First-principles data

compound & system & functional & remark & result \\
\hline
non-crystalline In–Ga–Zn oxide with [In]:[Ga]:[Zn] = 3:2:1 & Ga atom (bonded to 4 O; 3.76 Å from the defect) at an O vacancy (charge 0; the missing O was bonded to 1 In and 2 Ga; nearest metals Ga at 1.5 Å, Ga at 1.7 Å, In at 2.7 Å, Ga at 3.3 Å and Zn at 3.6 Å) & DFT-r2SCAN & not checked against measurements; a learned potential made the glass; with the core hole its sign may differ & initial-state gallium 1s core-electron binding energy minus its mean value in the film without defects -0.17 eV; initial-state Ga 1s core-level binding energy shift relative to the same atom in the defect-free structure -0.09 eV \\
clean AlN(10-10) & Zr atom (in C9H17N2Zr; bonded to 2 N and 5 C, and to 2 N and Al of the surface) of reacted ZrCp(NMe2)3 (split into C9H17N2Zr (on Al and N) and C2H6N (on Al)), adsorption density 0.59 nm⁻² & r2SCAN on r2SCAN+rVV10 geometries & other products may be lower; less sure, as electrons probably drifted into a level that the hole pulls down & q_Bader(Zr) with the core hole (hole charge included) 2.12 e; change in adsorbate Bader electron population from the ground state to the core-hole state (overestimates electron transfer) 0.55 \\